Simulation summary

Within HISS, interstitial O near the interface of amorphous ZrO2 on amorphous Al2O3 (5.3 Å into the amorphous ZrO2 from interface 1, bonded to 1 O + 2 Zr at charge +2, bonded to 3 Zr at charge -2) (remark: one site in one model; a metastable level in HSE06; not converged with the cell's size; its depth differs with its charge; the same calculation in HSE06 missed its lab check) is found to have a transition level above valence band of amorphous ZrO2 (0/-1) of 3.18 eV and a transition level above valence band of amorphous ZrO2 (-1/-2) of 1.30 eV.